DFT results

bixbyite diindium trioxide (Ia3̄, No. 206), Zr dopant on an In site complexed with a F interstitial, charge +1, spin 1/2, on the In site with 6 O at a mean 2.19 Å, about C1 symmetry, nucleus: O with 4 In at 2.13 to 2.23 Å, 2.62 Å from the atom with the most spin; hybrid DFT (HSE06) (remark: a lower, rearranged state exists); principal ¹⁷O hyperfine value (smallest in size): 0.57 MHz; principal ¹⁷O hyperfine value (middle in size): 0.67 MHz; principal ¹⁷O hyperfine value (largest in size): -37.6 MHz; core-polarization part of the isotropic ¹⁷O hyperfine coupling: 10.9 MHz